DFT results

| formula | symmetry | system | functional | remark | result |
|---|---|---|---|---|---|
| ordered Cr₂Ga₀.₅Al₀.₅ | #123 | - | r2SCAN meta-GGA | may be wrong, to judge by measurements | T_C 2110 K; magnetic transition temperature from mean-field theory (MFT) 3130 K; Curie–Weiss temperature -2690 K; magnon bandwidth 681 meV |
| Ba2TiS4 | Pnma | interstitial S | r2SCAN+rVV10 with HSE06 band edges | - | transition level ε(0/2−) measured from the VBM 2.18 eV; transition level ε(0/2−) measured down from the CBM 0.77 eV |